Computed values

monoclinic In2AlN2As (Cm)
functional: SevenNet-0+D3(BJ) (machine-learned potential)
shear modulus (Hill average): 23.42 GPa
Young's modulus (Hill average): 64.34 GPa
highest zone-centre vibration of the computed cell: 581.9 cm⁻¹
Poisson's ratio (Hill average): 0.374
Vickers hardness (empirical estimate): 3.536 GPa
longitudinal speed of sound in a polycrystal: 4.531 km/s